Calculated properties

1. the reaction CCHCH2CHCCH2CH2CHO* → CCHCH2CCCH2CH2CHO* + H* on Ru(0001): harmonic transition-state theory on r2SCAN+rVV10//rev-vdW-DF2 (remark: the same calculation in rev-vdW-DF2 missed its lab check on barriers) log10 of the forward rate constant in s⁻¹ (200 °C) 12.7, log10 of the forward rate constant in s⁻¹ (300 °C) 12.8, log10 of the forward rate constant in s⁻¹ (400 °C) 12.9, log10 of the backward rate constant in s⁻¹ (300 °C, per site at unit coverages) 5.7
2. the reaction MoOBr3* → MoBr3* + O* on Mo(110) precovered with 8.0 O per nm², 1.12 nm² cell: harmonic transition-state theory on r2SCAN+rVV10//rev-vdW-DF2 (remark: the same calculation in rev-vdW-DF2 missed its lab check on clean surfaces' barriers; the layer rearranges into a higher form than its reference, and a lower one may exist; the barrier may be far too high, as the top wasn't joined to the reactant; no saddle, as the path falls straight to the products; may be too fast, as any rise to the separated fragments isn't counted) log10 of the forward rate constant in s⁻¹ (200 °C) 6.4, log10 of the forward rate constant in s⁻¹ (300 °C) 7.4, log10 of the forward rate constant in s⁻¹ (400 °C) 8.1